Simulation summary

* the aqueous cleavage of the Si-Si bond of Si(OH)3-SiH3 (a cluster model of silicon) by HF2⁻ with NH4⁺, 3 further explicit waters, etchant at 1 mol/L, its parts already together, an alternative to the lowest path found, associative path: LC-ωPBE-D3(BJ)/SMD//B3LYP-D4 (remark: this method missed its lab check) Δ‡G at 25 °C (greatest increase from the reactants or any preceding local minimum) 106.6 kJ mol⁻¹
* Si–N bond cleavage by H3PO4 at Si(NH2)2-NH in the Si(NH2)2NH(SiH2NH) ring (silicon nitride cluster model) in aqueous solution, 3 additional explicit water molecules, 1 M etchant, direct pathway without an adduct, not the lowest path found: ωB97M-V/C-PCM//B3LYP-D4 (remark: this method missed its lab check; rough, as a constrained structure stands in for a saddle; ωB97M-V's Si-N barriers are far below those from measured etch rates) Δ‡G at 25 °C (greatest increase from the reactants or any preceding local minimum) 22.4 kJ mol⁻¹
* Si-O hydrolysis aided by F⁻ (aqueous, SiO2 modeled as the cluster Si(OSiH3)F2-OSiH3), associative attack at 1 molar etchant, with 3 more water molecules included explicitly: ωB97M-V/SMD//B3LYP-D4 (remark: this method missed its lab check) Δ‡G at 25 °C (greatest increase from the reactants or any preceding local minimum) 41.3 kJ mol⁻¹, lg(k/s⁻¹) per bond from Eyring theory at 25 °C and c(etchant) = 1 mol/L 5.6, Eyring log(k2/M⁻¹ s⁻¹) per bond at 25 °C and infinite dilution 5.6
* aqueous cleavage of the Si-O bond of Si(CH3)(OH)2-OSiH3 (a cluster model of a low-k organosilicate) by water (helped by H2PO4⁻), associative attack at 1 molar etchant, with 3 more water molecules included explicitly: r²SCAN-D4/SMD//B3LYP-D4 (remark: this method missed its lab check) Δ‡G at 25 °C (greatest increase from the reactants or any preceding local minimum) 76.0 kJ mol⁻¹, lg(k/s⁻¹) per bond from Eyring theory at 25 °C and c(etchant) = 1 mol/L -0.5
* H3O⁺-promoted hydrolysis of the Si–N bond of the Si3N4 model cluster SiF3-N(SiH3)2 in water, 3 added explicit waters, c(etchant) = 1 mol/L, associative path instead of the lowest path located: ωB97M-V/SMD//B3LYP-D4 (remark: this method missed its lab check; ωB97M-V's Si-N barriers are far below those from measured etch rates) Δ‡G at 25 °C (greatest increase from the reactants or any preceding local minimum) 72.3 kJ mol⁻¹
* aqueous cleavage of the Si-O bond of Si(OPO(OH)2)(OSiH3)2-OSiH3 (a cluster model of SiO2) by acid hydrolysis with H3O⁺, associative attack at 1 molar etchant, with 3 more water molecules included explicitly: ωB97M-V/SMD//B3LYP-D4 (remark: this method missed its lab check; probably too high, as the hydronium must stay beside the bond) Δ‡G at 25 °C (greatest increase from the reactants or any preceding local minimum) 67.7 kJ mol⁻¹, lg(k/s⁻¹) per bond from Eyring theory at 25 °C and c(etchant) = 1 mol/L 0.9, Eyring log(k2/M⁻¹ s⁻¹) per bond at 25 °C and infinite dilution 0.9
* the aqueous cleavage of the Si-O bond of Si(OH)-O at a corner of the cube Si8O12, whose other corners bear H (a cluster model of SiO2) by OH⁻, 3 further explicit waters, etchant at 1 mol/L, associative path: ωB97M-V/SMD//B3LYP-D4 (remark: this method missed its lab check) Δ‡G at 25 °C (greatest increase from the reactants or any preceding local minimum) 68.0 kJ mol⁻¹, lg(k/s⁻¹) per bond from Eyring theory at 25 °C and c(etchant) = 1 mol/L 0.9, Eyring log(k2/M⁻¹ s⁻¹) per bond at 25 °C and infinite dilution 4.5
* H3O⁺-promoted hydrolysis of the Si–N bond of the Si3N4 model cluster Si(OH)2F-NHSiH3 in water, associative attack at 1 molar etchant, with 3 more water molecules included explicitly: LC-ωPBE-D3(BJ)/SMD//B3LYP-D4 (remark: this method missed its lab check; ωB97M-V's Si-N barriers are far below those from measured etch rates) Δ‡G at 25 °C (greatest increase from the reactants or any preceding local minimum) 53.4 kJ mol⁻¹, lg(k/s⁻¹) per bond from Eyring theory at 25 °C and c(etchant) = 1 mol/L 3.4
* aqueous Ge–Ge hydrolysis of the germanium model cluster GeF3–GeH3, microsolvated by 3 additional waters, in pure water, associative channel: PBE0-D3(BJ)/SMD//B3LYP-D4 (remark: this method missed its lab check; ωB97M-V's barriers for Ge and SiGe are far above those from measured etch rates) Δ‡G at 25 °C (greatest increase from the reactants or any preceding local minimum) 186.6 kJ mol⁻¹, log10 of the pseudo-first-order Eyring rate constant per bond in s⁻¹ at 25 °C in pure water -19.9
* reaction of the HF2⁻ anion with Si(GeH3)2F–GeH3 (model compound for SiGe) that cleaves the Si–Ge linkage in water, associative attack at 1 molar etchant, with 3 more water molecules included explicitly: LC-ωPBE-D3(BJ)/SMD//B3LYP-D4 (remark: this method missed its lab check; rough, as its top isn't a saddle; ωB97M-V's barriers for Ge and SiGe are far above those from measured etch rates) Δ‡G at 25 °C (greatest increase from the reactants or any preceding local minimum) 87.1 kJ mol⁻¹, lg(k/s⁻¹) per bond from Eyring theory at 25 °C and c(etchant) = 1 mol/L -2.5
* aqueous cleavage of the Si-C bond of Si(OH)3-CH2NH2 (a cluster model of a low-k film, as made or after a plasma) by acid hydrolysis with H3O⁺, associative attack at 1 molar etchant, with 3 more water molecules included explicitly: r²SCAN-D4/SMD//B3LYP-D4 (remark: this method missed its lab check) Δ‡G at 25 °C (greatest increase from the reactants or any preceding local minimum) 151.7 kJ mol⁻¹, lg(k/s⁻¹) per bond from Eyring theory at 25 °C and c(etchant) = 1 mol/L -13.8
* H3PO4 attack on GeH(GeH3)2–OH (molecular model of germanium) in water with cleavage of the Ge–O bond, associative attack at 1 molar etchant, with 3 more water molecules included explicitly: PBE0-D3(BJ)/SMD//B3LYP-D4 (remark: this method missed its lab check; rough, as its top isn't a saddle) Δ‡G at 25 °C (greatest increase from the reactants or any preceding local minimum) 47.9 kJ mol⁻¹, lg(k/s⁻¹) per bond from Eyring theory at 25 °C and c(etchant) = 1 mol/L 4.4
* aqueous cleavage of the Si-N bond of Si(OH)2-NH in the ring Si(OH)2NH(SiH2NH)2 (a cluster model of silicon nitride) by HF with H3O⁺, reactants plus 3 explicit H2O, preformed etchant complex conc. 1 M, associative mechanism, alt. to lowest path found: LC-ωPBE-D3(BJ)/SMD//B3LYP-D4 (remark: this method missed its lab check; rough, as a constrained structure stands in for a saddle; ωB97M-V's Si-N barriers are far below those from measured etch rates) Δ‡G at 25 °C (greatest increase from the reactants or any preceding local minimum) 23.3 kJ mol⁻¹
* aqueous cleavage of the Zn-O bond of Zn(OH)(H2O)2-OSn(OH)3 (a cluster model of an oxide of In, Ga, Zn or Sn, such as IGZO or ITO) by oxalic acid, with 3 extra explicit water molecules and 1 M etchant, route where the new group first attaches to the metal: r²SCAN-D4/SMD//B3LYP-D4 (remark: this method missed its lab check; the vibrations don't confirm a saddle; the metal has fewer neighbors than in many solids, so may react far more easily than its film; the metal may hold too few waters; ωB97M-V's barriers on metals are below measured ones; forms with a further bridge, which can be much lower, were left out) Δ‡G at 25 °C (greatest increase from the reactants or any preceding local minimum) 47.8 kJ mol⁻¹, lg(k/s⁻¹) per bond from Eyring theory at 25 °C and c(etchant) = 1 mol/L 4.4
* the aqueous cleavage of the Ge-H bond of Ge(GeH3)2F-H (a cluster model of germanium) by HF2⁻, 3 further explicit waters, etchant at 1 mol/L, an alternative to the lowest path found, direct path with no adduct: r²SCAN-D4/SMD//B3LYP-D4 (remark: this method missed its lab check; ωB97M-V's barriers for Ge and SiGe are far above those from measured etch rates) Δ‡G at 25 °C (greatest increase from the reactants or any preceding local minimum) 106.7 kJ mol⁻¹
* the aqueous cleavage of the Si-Ge bond of SiH2F-GeH3 (a cluster model of SiGe) by F⁻, 3 further explicit waters, etchant at 1 mol/L, associative path: ωB97M-V/C-PCM//B3LYP-D4 (remark: this method missed its lab check; ωB97M-V's barriers for Ge and SiGe are far above those from measured etch rates) Δ‡G at 25 °C (greatest increase from the reactants or any preceding local minimum) 49.3 kJ mol⁻¹, lg(k/s⁻¹) per bond from Eyring theory at 25 °C and c(etchant) = 1 mol/L 4.2
* the aqueous cleavage of the In-O bond of In(OH)F(H2O)-OIn(OH)2(H2O) (a cluster model of In2O3) by H3PO4, 3 further explicit waters, etchant at 1 mol/L, an alternative to the lowest path found, a path on which the metal first binds the new group: ωB97M-V/SMD//B3LYP-D4 (remark: this method missed its lab check; the metal has fewer neighbors than in many solids, so may react far more easily than its film; the metal may hold too few waters; ωB97M-V's barriers on metals are below measured ones; forms with a further bridge, which can be much lower, were left out) Δ‡G at 25 °C (greatest increase from the reactants or any preceding local minimum) 57.1 kJ mol⁻¹
* the aqueous cleavage of the Si-Si bond of SiH(SiH3)2-SiH3 (a cluster model of silicon) by H2F3⁻, 3 further explicit waters, etchant at 1 mol/L, an alternative to the lowest path found, direct path with no adduct: ωB97M-V/SMD//B3LYP-D4 (remark: this method missed its lab check) Δ‡G at 25 °C (greatest increase from the reactants or any preceding local minimum) 114.6 kJ mol⁻¹
* Si–Ge bond oxidation in SiH2F-GeH3 (SiGe cluster model) by aqueous H2O2, with 3 extra water molecules treated explicitly, 1 mol L⁻¹ etchant, oxidation via a multistep mechanism: r²SCAN-D4/SMD//B3LYP-D4 (remark: this method missed its lab check; ωB97M-V's barriers for Ge and SiGe are far above those from measured etch rates) Δ‡G at 25 °C (greatest increase from the reactants or any preceding local minimum) 32.7 kJ mol⁻¹, lg(k/s⁻¹) per bond from Eyring theory at 25 °C and c(etchant) = 1 mol/L 7.1
* aqueous-phase scission of the Si-O linkage by H2SO4 in the Si(CH3)(OH)2-OSiH3 cluster representing a low-κ SiCOH dielectric, 3 additional explicit water molecules, 1 M preassociated etchant, associative pathway: r²SCAN-D4/SMD//B3LYP-D4 (remark: this method missed its lab check) Δ‡G at 25 °C (greatest increase from the reactants or any preceding local minimum) 78.3 kJ mol⁻¹, base-10 logarithm of the per-bond Eyring rate in s⁻¹ at 25 °C and a pre-associated etchant concentration of 1 mol L⁻¹ -0.9
* oxidative attack of H2O2 on the Ge–Ge bond of the SiGe model cluster GeH(SiH3)2-GeH3 in aqueous solution, oxidation in a single elementary step, 1 molar etchant, 3 more waters included explicitly: r²SCAN-D4/SMD//B3LYP-D4 (remark: this method missed its lab check; B3LYP-D4 and ωB97M-V disagree, so the saddle may be misplaced; ωB97M-V's barriers for Ge and SiGe are far above those from measured etch rates) Δ‡G at 25 °C (greatest increase from the reactants or any preceding local minimum) 115.7 kJ mol⁻¹, lg(k/s⁻¹) per bond from Eyring theory at 25 °C and c(etchant) = 1 mol/L -7.5
* aqueous cleavage of the Si-O bond of Si(CH3)-O at a corner of the cage Si4O6, whose other corners bear H (a cluster model of a low-k organosilicate) by F⁻, associative attack at 1 molar etchant, with 3 more water molecules included explicitly: LC-ωPBE-D3(BJ)/SMD//B3LYP-D4 (remark: this method missed its lab check) Δ‡G at 25 °C (greatest increase from the reactants or any preceding local minimum) 48.5 kJ mol⁻¹, lg(k/s⁻¹) per bond from Eyring theory at 25 °C and c(etchant) = 1 mol/L 4.3
* B–O bond scission by HF(aq) in the BF2-OSi(OH)3 cluster model of borosilicate glass, associative attack at 1 molar etchant, with 3 more water molecules included explicitly: DLPNO-CCSD(T)/CBS//B3LYP-D4 plus ωB97M-V/SMD solvation (remark: this method missed its lab check; rough, as its top isn't a saddle) Δ‡G at 25 °C (greatest increase from the reactants or any preceding local minimum) 74.2 kJ mol⁻¹, lg(k/s⁻¹) per bond from Eyring theory at 25 °C and c(etchant) = 1 mol/L -0.2
* Si–N bond-breaking step in wet etching of silicon nitride by aqueous HF2⁻ (SiH-NH at one corner of a Si4(NH)6 cage cluster, H at the others), associative attack at 1 molar etchant, with 3 more water molecules included explicitly: ωB97M-V/SMD//B3LYP-D4 (remark: this method missed its lab check; ωB97M-V's Si-N barriers are far below those from measured etch rates) Δ‡G at 25 °C (greatest increase from the reactants or any preceding local minimum) 33.5 kJ mol⁻¹, lg(k/s⁻¹) per bond from Eyring theory at 25 °C and c(etchant) = 1 mol/L 6.9, Eyring log(k2/M⁻¹ s⁻¹) per bond at 25 °C and infinite dilution 6.9
* the aqueous cleavage of the Ge-O bond of Ge(OH)F2-OGe(OH)3 (a cluster model of GeO2) by F⁻, 3 further explicit waters, etchant at 1 mol/L, an alternative to the lowest path found, associative path: LC-ωPBE-D3(BJ)/SMD//B3LYP-D4 (remark: this method missed its lab check) Δ‡G at 25 °C (greatest increase from the reactants or any preceding local minimum) 38.3 kJ mol⁻¹
* SiH2(SiH3)-H + HO2⁻ reaction (aqueous Si-H oxidation, cluster model of Si), with 3 extra water molecules treated explicitly, 1 mol L⁻¹ etchant, oxidation via a multistep mechanism: PBE0-D3(BJ)/SMD//B3LYP-D4 (remark: this method missed its lab check) Δ‡G at 25 °C (greatest increase from the reactants or any preceding local minimum) 68.7 kJ mol⁻¹, lg(k/s⁻¹) per bond from Eyring theory at 25 °C and c(etchant) = 1 mol/L 0.8
* aqueous cleavage of the Ge-S bond of Ge(OH)3-SGeH3 (a cluster model of sulfur-passivated germanium) by HCl, 3 additional explicit water molecules, 1 M preassociated etchant, associative pathway: ωB97M-V/SMD//B3LYP-D4 (remark: this method missed its lab check) Δ‡G at 25 °C (greatest increase from the reactants or any preceding local minimum) 74.5 kJ mol⁻¹, base-10 logarithm of the per-bond Eyring rate in s⁻¹ at 25 °C and a pre-associated etchant concentration of 1 mol L⁻¹ -0.3
* aqueous reaction of water with the SiGe model cluster Si(GeH3)2(OH)-GeH3 that breaks the Si–Ge bond, microsolvated by 3 additional waters, in pure water, associative channel: r²SCAN-D4/SMD//B3LYP-D4 (remark: this method missed its lab check; a lower path may exist; ωB97M-V's barriers for Ge and SiGe are far above those from measured etch rates) Δ‡G at 25 °C (greatest increase from the reactants or any preceding local minimum) 81.5 kJ mol⁻¹, log10 of the pseudo-first-order Eyring rate constant per bond in s⁻¹ at 25 °C in pure water -1.5
* SiH2(SiH3)-SiH3 + H2O (F⁻-assisted aqueous Si–Si cleavage, Si cluster model), direct mechanism with no adduct intermediate, 3 additional explicit waters, etchant concentration 1 mol/L: PBE0-D3(BJ)/SMD//B3LYP-D4 (remark: this method missed its lab check; rough, as its top isn't a saddle) Δ‡G at 25 °C (greatest increase from the reactants or any preceding local minimum) 114.4 kJ mol⁻¹, lg(k/s⁻¹) per bond from Eyring theory at 25 °C and c(etchant) = 1 mol/L -7.3
* aqueous cleavage of the Si-O bond of Si(CH3)2-O in the ring Si(CH3)2O(SiH2O)2 (a cluster model of a low-k organosilicate) by OH⁻, associative attack at 1 molar etchant, with 3 more water molecules included explicitly: LC-ωPBE-D3(BJ)/SMD//B3LYP-D4 (remark: this method missed its lab check) Δ‡G at 25 °C (greatest increase from the reactants or any preceding local minimum) 66.0 kJ mol⁻¹, lg(k/s⁻¹) per bond from Eyring theory at 25 °C and c(etchant) = 1 mol/L 1.2
* the aqueous cleavage of the Si-H bond of SiH(SiH3)2-H (a cluster model of silicon) by F⁻ with NH4⁺, 3 further explicit waters, etchant at 1 mol/L, its parts already together, associative path: LC-ωPBE-D3(BJ)/SMD//B3LYP-D4 (remark: this method missed its lab check) Δ‡G at 25 °C (greatest increase from the reactants or any preceding local minimum) 106.0 kJ mol⁻¹, base-10 logarithm of the per-bond Eyring rate in s⁻¹ at 25 °C and a pre-associated etchant concentration of 1 mol L⁻¹ -5.8
* aqueous cleavage of the Si-O bond of Si(OSiH3)(OH)2-OSiH3 (a cluster model of SiO2) by water (helped by acetic acid), associative attack at 1 molar etchant, with 3 more water molecules included explicitly: r²SCAN-D4/SMD//B3LYP-D4 (remark: this method missed its lab check) Δ‡G at 25 °C (greatest increase from the reactants or any preceding local minimum) 72.2 kJ mol⁻¹, lg(k/s⁻¹) per bond from Eyring theory at 25 °C and c(etchant) = 1 mol/L 0.1